Computed values

| formula | symmetry | case | theory | result | measured |
|---|---|---|---|---|---|
| calcite-type ScBO₃ | - | under biaxial strain of +2.4% in the (0001) plane | PBE | a 4.906 angstrom; unit-cell parameter c 15.08 angstrom; density ρ 3.289 g/cm3; mean NN distance 1.551 angstrom; shortest B–neighbor distance in the first coordination shell 1.396 angstrom; longest B bond length in the first coordination shell 1.396 angstrom | unstrained ScBO3 (G0_1 type, R-3c): a = 4.76, c = 15.3 Å; unstrained ScBO3 (calcite type, R-3c): density 3.45 g/cm³ |
| GeSiN₂O | P2₁ | -2% strain applied along the [010] axis | PBEsol | E_strain 4.397 meV atom⁻¹; uniaxial stress (+ tensile, − compressive) -5.067 GPa | - |
| CaCu₅ | P6/mmm | under biaxial strain of +1% in the (0001) plane | PBEsol | DOS within ~0.2 eV of EF 0.427 states/eV per atom; average of the two in-plane principal stresses (tension taken as positive) 1.211 GPa | - |
| YFeVO₄ | P2₁/m | - | PBE+U | magnetization M 0.0 μB per atom | - |
| Sr₂TiMnO₆ | Fm3̄m | (001) in-plane biaxial strain of +2.4%, no out-of-plane cell relaxation | LDA | highest spin magnetic moment among all atomic sites 2.532 μB; average of the two in-plane principal stresses (tension taken as positive) 10.45 GPa | - |
| TiVO₄ | Cmmm | under biaxial strain of -0.5% in the (010) plane | PBEsol | DOS within ~0.2 eV of EF 0.448 states/eV per atom; spin polarisation in the vicinity of the Fermi level 95.94 %; highest spin magnetic moment among all atomic sites 0.728 μB; E_strain 1.014 meV atom⁻¹; average of the two in-plane principal stresses (tension taken as positive) -3.174 GPa | - |
| Ni₄AgCuSn₂ | P4/mmm | under biaxial strain of -3% in the (100) plane | WC | DOS within ~0.2 eV of EF 0.564 states/eV per atom | - |
| NaAgB2Se4 | I422 | - | PBEsol | ΔHf -0.2 eV atom⁻¹ | - |